Calculations on orthorhombic Ga2NaCsSb8 in Pmn21 (temperature: 600, bands: hse06, carriers: electrons, doping: 19) with r2SCAN's bands fitted to HSE06's (with spin-orbit coupling) yield a band gap of the bands used, in HSE06 with spin-orbit coupling of 0.74 eV.
With rev-vdW-DF2, we obtain for trigonal Si8Sb6As8Te9 in P312 a net moment of 0.00 μB/atom.
With r2SCAN+rVV10, we obtain for KBeP in Pnma a bulk modulus of 32 GPa.
Calculations on trigonal Sc4SbSeBr4 in P-3m1 with r²SCAN yield a ratio of the second-greatest to the greatest of the three principal plasma energies of 1, a share of sunlight that a flat surface absorbs of 64 %, a transmittance of daylight through a film 200 nm thick of 1 %, a plasmonic quality −ε1/ε2 at 555 nm of 0.00, a reflectance at 555 nm of 21 % and a contrast of the reflectance between polarisations at 555 nm of 22 points.
Calculations on sulvanite-type TaCu3Te4 (temperature: 900, bands: hse06, carriers: electrons, doping: 19) with AMSET without the carriers' screening of phonons (r2SCAN's bands fitted to HSE06's, with spin-orbit coupling) yield a mobility of electrons at 900 K by AMSET of 30 cm²/(V s), a mobility of electrons at 900 K by AMSET along the second-best axis of 30 cm²/(V s), a share of polar phonons in the pure crystal's scattering of electrons at 900 K of 74 %, a rate at which polar phonons scatter electrons in the pure crystal at 900 K of 30.5 per ps, a mobility with 10¹⁹ electrons per cm³ at 900 K by AMSET of 19 cm²/(V s) and a conductivity with 10¹⁹ electrons per cm³ at 900 K by AMSET of 31 S/cm.
With r2SCAN+rVV10, we obtain for tetragonal Bi3Sm8O9 in I-4m2 a volume of 20.1 Å³/atom.
As measured, CrO3 (Ama2) has a density of 2.74 g/cm³ and a cohesive energy of 1733.6 kJ/mol, or 4.4919 eV per atom (standard enthalpy of atomisation at 298 K). With r2SCAN+rVV10, we obtain for orthorhombic CrO3 in Pnma a density of 3.27 g/cm³ and a cohesive energy of 4.69 eV/atom.
With r²SCAN, we obtain for monoclinic Al2BeSiO6 in P21/c a density of 3.64 g/cm³, an energy above competing phases of 48 meV/atom and a cohesive energy of 6.39 eV/atom.